Simulation summary

B1WC gives Ba4Te3S (Pm-3m, cubic) (remark: doubtful: it includes the strain energy of another functional's geometry) a mixing enthalpy with respect to Fm-3m BaTe and Fm-3m BaS of 63.19 meV per atom.
HSE gives Ba2TeS (P4/mmm, tetragonal) (remark: doubtful: it includes the strain energy of another functional's geometry) a mixing enthalpy with respect to Fm-3m BaTe and Fm-3m BaS of 91.34 meV per atom.